Simulation summary

Q: What does HSE06 give for YLuAu2In4 (Amm2)?
A: The volume per atom is 22.7 Å³/atom.

Q: What does rev-vdW-DF2 give for TaWS3Se (#160)?
A: The volume per atom is 19.1 Å³/atom.

Task: estimate the optB88-vdW result for CuCo2Sn2 (#51) (remark: doubtful: it includes the strain energy of another functional's geometry).
Answer: E_f 0.05 eV/atom

Q: What does PET-OMat-S (machine-learned potential) give for La2PAs (#227)?
A: The volume per atom is 28.7 Å³/atom.

Task: estimate the MACE-MPA-0 (machine-learned potential) result for Zr3B2 (#127).
Answer: E_f -0.46 eV/atom

Q: What does r²SCAN+D3(BJ) give for TiSn2S2Te2Se2 (#12)?
A: The shortest bond length from Se to its first coordination sphere is 2.590 Å and the longest Se bond length in the first coordination shell is 2.709 Å.

Task: estimate the HSE06 result for YCo2Al2 (#139).
Answer: calculated band gap 0.00 eV

Q: What does rigid-ion Morse (force field) give for BaCoO2 (#129) (remark: not the ground state)?
A: The lowest optical-branch frequency at the BZ center (negative for an imaginary mode) is 62.97 cm-1.